Simulation summary

At the r2SCAN meta-GGA level, WSb2S (C2/m) shows an average Bader volume of W of 14.8 Å3, an average Bader volume of Sb of 29.7 Å3 and an average Bader volume of S of 23.0 Å3.

According to r2SCAN meta-GGA, Ag1 Fe3 Pd12 (P4/mmm) has an average Bader volume of Fe of 10.7 Å3, an average Bader volume of Pd of 15.6 Å3 and an average Bader volume of Ag of 15.1 Å3.